Calculated properties

Within r2SCAN+rVV10, a neutral Sb atom on Si's site in clean Si(001)-2×1, with its top layer of Ge (2.36 nm² cell) (remark: this method missed its lab check; may include the trapping of the dopant's carrier) is found to have a segregation energy from the ninth atomic layer to the second atomic layer (negative if favourable) of -0.63 eV, a segregation energy from the ninth atomic layer to the third atomic layer (between the dimer rows) (negative if favourable) of -0.35 eV, a segregation energy from the ninth atomic layer to the third atomic layer (under a dimer row) (negative if favourable) of -0.18 eV, a segregation energy from the ninth atomic layer to the fourth atomic layer (between the dimer rows) (negative if favourable) of -0.32 eV, a segregation energy from the ninth atomic layer to the fourth atomic layer (under a dimer row) (negative if favourable) of -0.21 eV and a segregation energy from the ninth atomic layer to the sixth atomic layer (negative if favourable) of -0.13 eV. Within r²SCAN, the Σ33 (225)[11̄0] STGB in CsCl-type IrAl is found to have a radius of the largest interstitial hole, to the nearest nucleus of 2.14 Å. Within scalar-relativistic r2SCAN, the Be + S system (two neutral atoms in free space) (lowest-lying state found, unrestricted orbitals) is found to have an expectation value of S² (0.7 Å apart) of 0.00, an expectation value of S² (0.8 Å apart) of 0.00, an expectation value of S² (0.9 Å apart) of 0.00, an expectation value of S² (1 Å apart) of 0.00, an expectation value of S² (1.1 Å apart) of 0.00 and an expectation value of S² (1.2 Å apart) of 0.00. Within PBEsol + Landauer transport, the Σ25 (710)[001] symmetric tilt grain boundary in bcc Mo (remark: the same calculation in r2SCAN missed its lab check) is found to have a specific resistance of 0.440 fΩ m², a mean electron reflection probability of 35.9 % and a Landauer conductance per area of 0.8157 ×10¹⁵ S/m². Within CCSD(T)//ωB97X-D3(BJ), gaseous GaF3 (name: gallium trifluoride) is found to have a vertical ionization energy of 15.29 eV. Within r2SCAN+rVV10, the band of the twist of SiH2 bonded to I and O (mixed with the rock of SiH2 bonded to I and O; one mode per cell) at the reacting site before the step O-SiH2I* + H2O → O-SiH2(OH)* + HI (earlier: SiH2I2 binds at O-H and loses I as HI) on α-cristobalite SiO₂(101) with a single-silanol density of 4.9 nm⁻² (simulation cell of 1.6 nm²) (remark: not checked against measurements) is found to have an infrared intensity (per cell, field normal to the surface) of 7.1 km/mol. the SbBr⁺ + O dissociation pathway of isolated SbOBr⁺ was studied in ωB97M-V//ωB97X-D3(BJ) (remark: not checked against measurements), where its dissociation energy at 0 K equals 2.78 eV. Within transition-state theory on CCSD(T)//PBE0-D3(BJ), the gas-phase reaction SnEt4 + HF → SnEt3F + C2H6 (remark: not checked against measurements; the barrier from the reactants' complex may be much higher) is found to have a log10 of the rate per molecule in s⁻¹ under 100 Pa of the co-reactant (200 °C) of -7.7, a log10 of the rate per molecule in s⁻¹ under 100 Pa of the co-reactant (300 °C) of -5.8 and a log10 of the rate per molecule in s⁻¹ under 100 Pa of the co-reactant (400 °C) of -4.4. a substrate-free SnO₂ film (tetragonal rutile, P42/mnm) with (100) orientation and 6 layers of cations (2 by 1 cell, each surface having taken up 2 HF for every 30 Å²) was studied in r2SCAN+rVV10 (remark: not checked against measurements), where its mean bond length of F bound to 1 cation (at the surface) equals 1.96 Å, its mean Bader charge of F bound to 1 cation (at the surface) equals -0.75 e, its mean bond length of O bound to 3 cations (at the surface) equals 2.05 Å, its mean Bader charge of O bound to 3 cations (at the surface) equals -1.30 e, its mean bond length of OH bound to 2 cations (at the surface) equals 2.08 Å and its mean Bader charge of OH bound to 2 cations (at the surface) equals -0.60 e. Within optB88-vdW//rev-vdW-DF2, Ir(CH₂CHCHCH₂)* + O* -> Ir(CH₂CHCCH₂)* + OH* on Ir (211) (remark: the same calculation in rev-vdW-DF2 missed its lab check) is found to have an activation barrier from the separately adsorbed reactants of 1.89 eV. CH₂CHCHC* on Si-terminated TiSi(210) (cell axes b < c < a) was studied in RPBE//rev-vdW-DF2 (remark: the same calculation in rev-vdW-DF2 missed its lab check), where its formation energy (against CH4(g) and H2(g)) equals 5.50 eV. A Ga atom (bonded to 5 O at 1.83 to 2.31 Å) in amorphous InGaZnO4 (cooled at 3 K/ps) (defect-free, quenched sample 1) was studied in r2SCAN with semicore states (remark: such values missed their lab check; a learned potential made the glass), where its quadrupole coupling C_Q of ⁷¹Ga equals 17.1 MHz. polar orthorhombic HfO₂ (space group Pca2_1) with 6.25% of the cations replaced by Y and 6.25% by Ta (fully relaxed Hf₂₈Y₂Ta₂O₆₄ supercell, one special quasi-random structure) was studied in r2SCAN+rVV10, where its mean Born effective charge of Y equals 4.00 e, its mean Born effective charge of Hf equals 5.22 e, its mean Born effective charge of Ta equals 6.18 e and its mean Born effective charge of O equals -2.60 e. the 180° domain wall on (010) in polar orthorhombic (Pca21) Hf0.5Zr0.5O2 (with the tetragonal pattern kept and the polar layers shifted by half a cell, cations ordered in planes that alternate along c) was studied in r2SCAN+rVV10 (remark: not checked against measurements), where its wall energy equals 338.9 mJ/m², its barrier for the whole wall to move one step (with oxygen staying in its cation tetrahedron) equals 94.2 mJ/m², its field that removes the barrier for the whole wall to move at 0 K (with oxygen staying in its cation tetrahedron) equals 4.4 MV/cm, its change in polarization across the wall (with oxygen staying in its cation tetrahedron) equals 107.8 μC/cm² and its expansion across the wall equals 8 pm. the surface reaction HCO_ads → CH_ads + O_ads on CoSi(100), Co/Si termination was studied in rev-vdW-DF2 (remark: this method missed its lab check), where its activation barrier from the adsorbed reactant equals 0.81 eV. An F atom (in F2S; bonded to S; one of 2 alike) of reacted SF4 (split into F2S (on Si) and 2 × F (on Si)) on Si(100)-(2×1), with one H on each dimer atom (coverage 0.85 per nm²) was studied in r2SCAN ΔSCF on r2SCAN+rVV10 geometries (remark: not checked against measurements; other products may be lower), where its core-level F 1s binding-energy shift (relative to F bonded to S in gaseous SF4, the mean over its unlike such atoms) equals -4.66 eV, its initial-state part of the F 1s shift (relative to F bonded to S in gaseous SF4, the mean over its unlike such atoms) equals -1.36 eV and its final-state (screening) part of the F 1s shift (relative to F bonded to S in gaseous SF4, the mean over its unlike such atoms) equals -3.30 eV. the gas-phase DI channel e⁻ + SiHBrI → 2e⁻ + SiBrI⁺ + H was studied in CCSD(T)//ωB97X-D3(BJ) (remark: not checked against measurements), where its thermochemical threshold energy at 0 K equals 11.00 eV. The nearest metal to an H on metal at an O vacancy holding one H (charge +1) in amorphous Ga-Zn oxide (Ga:Zn = 1:1) was studied in LAK on r2SCAN geometries (remark: such values missed their lab check; a learned potential made the glass; some sites include a lasting rearrangement of the glass), where its size of the quadrupole coupling C_Q of ⁶⁷Zn (mean over 4 sites where that is Zn) equals 16.5 MHz, its size of the quadrupole coupling C_Q of ⁶⁷Zn (lowest of 4 sites where that is Zn) equals 8.2 MHz, its size of the quadrupole coupling C_Q of ⁶⁷Zn (highest of 4 sites where that is Zn) equals 23.1 MHz and its scatter (1σ) of the size of the quadrupole coupling C_Q of ⁶⁷Zn (over 4 sites where that is Zn) equals 6.2 MHz. Within r2SCAN ΔSCF on r2SCAN+rVV10 geometries, an O atom (bonded to 3 Ti of the surface) of reacted O3 (split into O (on Ti) and O2 (on Ti)) on TiN(111) covered by 2/3 ML O + 1/3 ML OH, both on the N sites that continue the bulk lattice (adsorbed at an areal density of 1.08/nm²) (remark: its lab check passed, but had no case like this; an idealized termination; other products may be lower) is found to have a core-level O 1s binding energy (from the Fermi level, calibrated to one measured line) of 530.66 eV. Within DD-RSH-CAM, yttrium at the carbon position in 3C-silicon carbide (F4̄3m) is found to have a distance from the Y atom to its nearest neighbour, Si (charge +4) of 2.48 Å, a displacement of the Y atom from the lattice site (charge +4) of 1.00 Å, a distance from the Y atom to its nearest neighbour, Si (charge +3) of 2.46 Å, a displacement of the Y atom from the lattice site (charge +3) of 1.04 Å, a distance from the Y atom to its nearest neighbour, Si (charge +2) of 2.46 Å and a displacement of the Y atom from the lattice site (charge +2) of 0.97 Å. Within rev-vdW-DF2//r2SCAN+rVV10, the reaction SiHCl3(g) → SiCl3* + H* (dissociative adsorption; SiCl3 goes to the Ge atom and H to the Si atom) at the two atoms of one dimer (bare Si and bare Ge) on clean Si(001)-2×1 (2.36 nm² cell) (remark: r2SCAN+rVV10 missed its lab check on barriers) is found to have an activation barrier (from the adsorbed state) of 0.44 eV, a transition-state energy (relative to the separated reactants) of 0.04 eV, a reverse barrier of 1.96 eV and an overall barrier (largest rise from any state to a later one) of 0.44 eV. MoO(HCl)N/β-Mo₂N(001) (mixed Mo/N termination) was studied in rev-vdW-DF2 (remark: some starts fell apart, so it may be short-lived), where its Mo-O bond length within the adsorbate equals 1.83 Å. Within transition-state theory on r2SCAN+rVV10, tetrakis(tert-butoxo)hafnium adsorbed on a full inhibitor layer of aniline (bound by aniline → C6H6N* + ½ H2; 1.9 per nm²) on clean Ru(0001) surface (supercell area of 1.57 nm²) (remark: not checked against measurements; with estimated vibrations) is found to have a Arrhenius activation energy of molecular desorption (250 °C) of 1.41 eV, a log10 of the prefactor of molecular desorption in s⁻¹ (250 °C) of 22.1, a log10 of the rate constant of molecular desorption in s⁻¹ (150 °C) of 5.3, a log10 of the rate constant of molecular desorption in s⁻¹ (250 °C) of 8.5 and a log10 of the rate constant of molecular desorption in s⁻¹ (350 °C) of 10.7. monoclinic (P21/c) HfO2 with La on 6.25% of the cation sites and compensating vacancies on 1.56% of the O sites (stress-free, one quasi-random Hf30La2O63 cell) was studied in HSE06 (remark: not checked against measurements), where its mean optical permittivity equals 4.25.